Simulation summary

tetragonal lanthanum oxide chloride(100), film 4.1 angstroms in thickness
functional: DFT (PBEsol)
E_vac − E_CBM: 2.2 eV

GaMgN(100) in P4/nmm, film 6.3 angstroms in thickness
functional: DFT (PBEsol)
work function φ: 3.7 eV

GST-124, substitutional bromine impurity at the tellurium site (3-fold site) in a sheet, x_Br = 6.25%
functional: DFT (PBEsol)
remark: doubtful
work function φ: 4.0 eV

In2SeS in P6_3mc
functional: r²SCAN+D3(BJ)
effective mass of electrons: 0.14 m_0

MoTi5N6(100) in C2/m, film 4.5 angstroms in thickness
functional: BLYP
electronic DOS in a window of about ±0.2 eV centered on the Fermi energy: 0.745 states/eV per atom

L21 Zn2AgAu(110), film 6.6 angstroms in thickness
functional: WC
work function φ: 4.7 eV

pyrite cobalt disulphide, substitutional selenium impurity at the sulfur site, x_Se = 6.25%
functional: AM05
electronic DOS in a window of about ±0.4 eV centered on the Fermi energy: 0.745 states/eV per atom
near-E_F spin polarization: 2.19 %
maximum site-projected spin moment: 0.203 μB

h-tungstia(11-20) in P6/mmm, film 12.3 angstroms in thickness
functional: DFT (PBE)
remark: doubtful: it includes the strain energy of another functional's geometry
E_surf: 1.2 J m-2

In8CuAu(010) in C222, film 12.2 angstroms in thickness
functional: DFT (PBE)
E_surf: 0.4 J m-2

manganous sulfide in R-3m, substitutional oxygen impurity at the sulfur site, 1-in-14 replacement
functional: DFT-LDA
net magnetic moment of the simulation cell (spin only): 0.000 μB
maximum site-projected spin moment: 4.370 μB

lutecium(0001) in P6_3/mmc, film 10.9 angstroms in thickness
functional: DFT (r2SCAN)
work function φ: 3.4 eV
experiment: Lu (P63/mmc): work function 3.14 eV (thermionic)

Al4YN5 in C2/m
functional: DFT (r2SCAN)
cell volume per atom: 10 Å3/atom

GaAlAs2 in Pmc21, (010) surface, 20.8 Å film
functional: PBE0@PBE
calculated minimum direct energy gap: 2.498 eV

L12 Au3Pd in Pm-3m
functional: WC
electronic DOS in a window of about ±0.4 eV centered on the Fermi energy: 0.382 states/eV per atom
ΔE_mix vs. Fm-3m Pd and Fm-3m Au: -64.24 meV per atom

Si2GeN4 in Imma, neutral Si vacancy (6-fold site), 28-atom cell, from the pure elements
functional: PET-OMAD-S (machine-learned potential)
ΔE_f: 8.7 eV

Hf3TiNb2N6 in C2/m, (100) surface, 6.7 Å film
functional: DFT (PBE)
E_surf: 1.4 J m-2

cubic perovskite sodium trifluorozincate
functional: DFT (PBE)
effective mass of electrons: 0.46 m_0

NbWMo2S8 in P3m1, neutral W-on-Mo antisite (site 1 of 2), 36-atom cell
functional: rev-vdW-DF2
electronic DOS in a window of about ±0.4 eV centered on the Fermi energy: 0.187 states/eV per atom

C54 titanium digermanide(100), film 7.4 angstroms in thickness
functional: DFT-LDA
E_surf: 1.9 J m-2

Cs6InAs3 in P21/m, (010) surface, 9.7 Å film
functional: DFT (PBE)
mean distance to the closest neighbouring atom: 3.173 angstrom
distance between the top and bottom atomic planes of the slab: 9.688 angstrom
minimum interatomic distance: 2.620 angstrom

manganese ditelluride in Fd-3m
functional: PET-OMat-S (machine-learned potential)
enthalpy of formation: -0.2 eV/atom
experiment: MnTe2 (Pa-3): formation enthalpy -125.6 kJ/mol

InYSc2N4 in Pmm2, neutral N vacancy (site 2 of 4), 32-atom cell
functional: DFT-LDA
remark: doubtful
net magnetic moment of the simulation cell (spin only): 0.000 μB
maximum site-projected spin moment: 0.000 μB

Ni5Pt3Si8 in Pm, substitutional iron impurity at the nickel site (site 5 of 5), 1-in-10 replacement
functional: DFT (PBE)
substitution energy E_sub: -0.1 eV

B20 nickel monosilicide in P2_13
functional: DFT (r2SCAN)
enthalpy of formation: -0.4 eV/atom
experiment: NiSi (Pnma): formation enthalpy -89.6 kJ/mol (298 K)

Sc3BiSe2Te4, isolated sheet
functional: hybrid DFT (HSE06)
remark: doubtful
E_vac − E_CBM: 4.8 eV

Al3In3P3SbAs2 in P31m
functional: HSE03
calculated electronic band gap: 0.8 eV

rhombohedral perovskite cesium tribromogermanate(11-20), film 4.0 angstroms in thickness
functional: PBE+D3
remark: doubtful: it includes the strain energy of another functional's geometry
E_surf: 0.2 J m-2

lithium nitride hydride(110) in I4_1/a, film 3.4 angstroms in thickness
functional: DFT (r2SCAN)
E_vac − E_CBM: 1.2 eV

GaScYN3 in P3m1, substitutional lead impurity at the gallium site, 1-in-4 replacement
functional: TPSS
remark: doubtful: it includes the strain energy of another functional's geometry
substitution energy E_sub: 3.3 eV

Pb3S2Se in P-1, neutral Se-on-Pb antisite (next to 5 S and 1 Se), 36-atom cell
functional: hybrid DFT (HSE06)
remark: doubtful
calculated energy separation between the highest filled and lowest empty states: 0.029 eV
net magnetic moment of the simulation cell (spin only): 2 μB
maximum site-projected spin moment: 0.545 μB

InSe in R3m
functional: PBE+D3(BJ)
cell volume per atom: 29 Å3/atom

α-KHF2 in I4/mcm, Cl substituting for F, 1 in 16
functional: HSE03
calculated largest energy gap near the Fermi level: 7.217 eV
calculated energy separation between the highest filled and lowest empty states: 7.217 eV